| formula | symmetry | system | functional | remark | formation enthalpy [eV] |
|---|---|---|---|---|---|
| CaCu2Al | #166 | Cu_i^0, 32-atom supercell, referenced to the pure elements | r2SCAN+D3(BJ)-ATM | doubtful: it includes the strain energy of another functional's geometry | 0.68 |
| CdPo | F-43m | neutral Cd-on-Po antisite, 32-atom cell, Cd-rich | MS1 | doubtful: it includes the strain energy of another functional's geometry | 2.04 |
| Ti4C3O | #166 | N_i^0, 32-atom supercell, referenced to the pure elements | r²SCAN | - | 1.58 |
| PdV2S2Se4 | C2/m | neutral Se vacancy (3-fold site), 27-atom cell, from the pure elements | SCAN+rVV10 | doubtful: it includes the strain energy of another functional's geometry | 1.59 |
| Si7GeSn6 | #44 | Vac_Sn^0 (site 5 of 6), 28-atom supercell, referenced to the pure elements | PET-OMAD-S (machine-learned potential) | - | 1.21 |
| MgZrGa6 | #123 | Vac_Mg^0, 32-atom supercell, referenced to the pure elements | PBEsol | doubtful | 0.34 |
| Ti5NbCN5 | #156 | N_C^0, 48-atom supercell, referenced to the pure elements | HSE06 | doubtful: it includes the strain energy of another functional's geometry | -1.59 |
| ScIn6GaN8 | #6 | Vac_In^0 (site 5 of 6), 32-atom supercell, referenced to the pure elements | r2SCAN+D3(BJ) | doubtful: it includes the strain energy of another functional's geometry | 6.66 |
| MgLa2Zn | #225 | Mg_La^0, 32-atom supercell, referenced to the pure elements | PET-OMat-S (machine-learned potential) | - | 0.47 |
| YSc2InN4 | #12 | Vac_N^0 (next to 1 In, 3 Sc and 2 Y), 32-atom supercell, referenced to the pure elements | r2SCAN+D3(BJ) | - | 3.49 |
| AgCu2 | #12 | Cu_Ag^0 (12-fold site), Ag-rich environment, 36 atoms per supercell | r2SCAN+SOC | doubtful: it includes the strain energy of another functional's geometry | 0.31 |
| Au4AlP10 | #160 | Vac_Au^0 (4-fold site), 30-atom supercell, referenced to the pure elements | r²SCAN | - | 1.36 |